According to ωB97M-V//r²SCAN+rVV10, the reaction Hf(CH3)3* + F* + Al(CH3)3(g) → Hf(CH3)4* + AlF(CH3)2(g) at a top Hf atom (originally bonded to 6 F) on HfF4(100) facet (1.52 nm² cell) (remark: not checked against measurements) has a ΔE_rxn for the ligand-uptake step of 0.87 eV.

According to HSE06-D3(BJ)//r²SCAN+rVV10, the reaction Hf(CF3COO)* + CF3COOH(g) → Hf(CF3COO)2* + H* (on O) at a top Hf atom (originally bonded to 6 O) on clean (-111)-oriented slab of monoclinic HfO2 (1.31 nm² cell) (remark: not checked against measurements; a state may be metastable) has a ΔE_rxn for the ligand-uptake step of -1.89 eV.

According to ωB97M-V//r²SCAN+rVV10, the reaction Al* + PMe3(g) → Al(PMe3)* at a top Al atom (originally bonded to 5 F) on five-coordinate site of α-AlF3(01-12) (1.92 nm² cell) (remark: not checked against measurements) has a ΔE_rxn for the ligand-uptake step of -2.06 eV.

At the RPBE//r²SCAN+rVV10 level, the reaction Mn(PMe3)* + PMe3(g) → Mn(PMe3)2* at a top Mn atom (originally bonded to 5 Cl) on MnCl2(10-14) (1.58 nm² cell) (remark: not checked against measurements; a state may be metastable) shows a ΔE_rxn for the ligand-uptake step of 0.28 eV.